DFT results

MgAl$_2$Te$_3$Se (P1) | r²SCAN+rVV10 | mean vibrational wavenumber of the Mg sublattice: 228 cm⁻¹ | mean vibrational wavenumber of the Al sublattice: 289 cm⁻¹ | mean vibrational wavenumber of the Te sublattice: 101 cm⁻¹ | mean vibrational wavenumber of the Se sublattice: 137 cm⁻¹
Rb$_3$Ru$_2$Cl$_9$ (P6$_3$/mmc) | r²SCAN+rVV10 | mean vibrational wavenumber of the Rb sublattice: 68 cm⁻¹ | mean vibrational wavenumber of the Ru sublattice: 211 cm⁻¹ | mean vibrational wavenumber of the Cl sublattice: 189 cm⁻¹
Mg$_2$MnN$_2$ (C2/m) | DFT (r2SCAN) | mean vibrational wavenumber of the Mg sublattice: 309 cm⁻¹ | mean vibrational wavenumber of the Mn sublattice: 224 cm⁻¹ | mean vibrational wavenumber of the N sublattice: 501 cm⁻¹
PtAu2F8 (P-1) | r²SCAN+rVV10 | mean vibrational frequency: 277 cm⁻¹ | Debye temperature θ$_D$ from the average phonon frequency: 532 K | maximum phonon gap: 69 cm⁻¹ | zero-point energy correction: 51.6 meV atom⁻¹ | c$_v$ at 298 K: 0.308 J/g·K
orthorhombic perovskite neodymium cobaltate | r²SCAN+U | mean vibrational wavenumber of the Nd sublattice: 142 cm⁻¹ | mean vibrational wavenumber of the Co sublattice: 322 cm⁻¹ | mean vibrational wavenumber of the O sublattice: 441 cm⁻¹
Na$_3$Gd(CO$_3$)$_3$ (Ama2) | DFT (r2SCAN) | mean vibrational wavenumber of the Na sublattice: 186 cm⁻¹ | mean vibrational wavenumber of the Gd sublattice: 137 cm⁻¹ | mean vibrational wavenumber of the C sublattice: 1010 cm⁻¹ | mean vibrational wavenumber of the O sublattice: 499 cm⁻¹
ZrTiMoO$_6$ (Pc) | r²SCAN+U | mean vibrational wavenumber of the Zr sublattice: 201 cm⁻¹ | mean vibrational wavenumber of the Ti sublattice: 286 cm⁻¹ | mean vibrational wavenumber of the Mo sublattice: 232 cm⁻¹ | mean vibrational wavenumber of the O sublattice: 430 cm⁻¹
lead(IV) oxide (C2/m) | DFT (r2SCAN) | mean vibrational frequency: 299 cm⁻¹ | Debye temperature θ$_D$ from the average phonon frequency: 574 K | maximum phonon gap: 25 cm⁻¹ | zero-point energy correction: 55.6 meV atom⁻¹ | c$_v$ at 298 K: 0.255 J/g·K
α-cristobalite germania | DFT (r2SCAN) | mean vibrational wavenumber of the Ge sublattice: 300 cm⁻¹ | mean vibrational wavenumber of the O sublattice: 492 cm⁻¹
Cs2Te2 (Pbam) | r²SCAN+rVV10 | mean vibrational wavenumber of the Cs sublattice: 58 cm⁻¹ | mean vibrational wavenumber of the Te sublattice: 78 cm⁻¹
NiSi2P3 (Imm2) | DFT (r2SCAN) | mean vibrational wavenumber of the Ni sublattice: 197 cm⁻¹ | mean vibrational wavenumber of the Si sublattice: 346 cm⁻¹ | mean vibrational wavenumber of the P sublattice: 326 cm⁻¹
V$_3$Zn$_2$N (P4$_1$32) | DFT (r2SCAN) | mean vibrational frequency: 290 cm⁻¹ | Debye temperature θ$_D$ from the average phonon frequency: 556 K | maximum phonon gap: 233 cm⁻¹ | zero-point energy correction: 53.9 meV atom⁻¹ | c$_v$ at 298 K: 0.421 J/g·K
MgCrO4 (Cmcm) | DFT (r2SCAN) | mean vibrational wavenumber of the Mg sublattice: 295 cm⁻¹ | mean vibrational wavenumber of the Cr sublattice: 456 cm⁻¹ | mean vibrational wavenumber of the O sublattice: 463 cm⁻¹
InAl$_3$Sb$_4$ (P$\bar{4}$3m) | r²SCAN+rVV10 | mean vibrational wavenumber of the In sublattice: 121 cm⁻¹ | mean vibrational wavenumber of the Al sublattice: 273 cm⁻¹ | mean vibrational wavenumber of the Sb sublattice: 122 cm⁻¹
K$_3$Ta$_3$Si$_2$O$_{13}$ (P$\bar{6}$2m) | DFT (r2SCAN) | mean vibrational wavenumber of the K sublattice: 127 cm⁻¹ | mean vibrational wavenumber of the Ta sublattice: 181 cm⁻¹ | mean vibrational wavenumber of the Si sublattice: 611 cm⁻¹ | mean vibrational wavenumber of the O sublattice: 458 cm⁻¹
MgZnSe2 (I-42d) | r²SCAN+rVV10 | mean vibrational wavenumber of the Mg sublattice: 255 cm⁻¹ | mean vibrational wavenumber of the Zn sublattice: 145 cm⁻¹ | mean vibrational wavenumber of the Se sublattice: 149 cm⁻¹
scandium monotelluride (P6$_3$/mmc) | DFT (r2SCAN) | mean vibrational wavenumber of the Sc sublattice: 165 cm⁻¹ | mean vibrational wavenumber of the Te sublattice: 115 cm⁻¹
HgBeS$_2$ (Pna2$_1$) | DFT (r2SCAN) | mean vibrational wavenumber of the Hg sublattice: 62 cm⁻¹ | mean vibrational wavenumber of the Be sublattice: 467 cm⁻¹ | mean vibrational wavenumber of the S sublattice: 265 cm⁻¹
Yb$_2$RuH$_6$ (Fm$\bar{3}$m) | DFT (r2SCAN) | mean vibrational wavenumber of the Yb sublattice: 87 cm⁻¹ | mean vibrational wavenumber of the Ru sublattice: 184 cm⁻¹ | mean vibrational wavenumber of the H sublattice: 1043 cm⁻¹
C$_2$H$_{14}$CuF$_8$N$_2$O$_4$V$_2$ (P$\bar{1}$) | r²SCAN+U+rVV10 | mean vibrational wavenumber of the F sublattice: 290 cm⁻¹
Ca$_2$Pd$_3$Ge (R$\bar{3}$m) | DFT (r2SCAN) | mean vibrational wavenumber of the Ca sublattice: 164 cm⁻¹ | mean vibrational wavenumber of the Pd sublattice: 119 cm⁻¹ | mean vibrational wavenumber of the Ge sublattice: 146 cm⁻¹
CuFe$_2$Rh$_3$S$_8$ (R3m) | DFT (r2SCAN) | mean vibrational frequency: 240 cm⁻¹ | Debye temperature θ$_D$ from the average phonon frequency: 461 K | maximum phonon gap: 19 cm⁻¹ | zero-point energy correction: 44.7 meV atom⁻¹ | c$_v$ at 298 K: 0.416 J/g·K
Cu$_4$MnSi$_2$S$_7$ (C2) | DFT (r2SCAN) | mean vibrational wavenumber of the Cu sublattice: 116 cm⁻¹ | mean vibrational wavenumber of the Mn sublattice: 156 cm⁻¹ | mean vibrational wavenumber of the Si sublattice: 372 cm⁻¹ | mean vibrational wavenumber of the S sublattice: 283 cm⁻¹
SrDy2O4 (Pnma) | DFT (r2SCAN) | mean vibrational wavenumber of the Sr sublattice: 140 cm⁻¹ | mean vibrational wavenumber of the Dy sublattice: 144 cm⁻¹ | mean vibrational wavenumber of the O sublattice: 377 cm⁻¹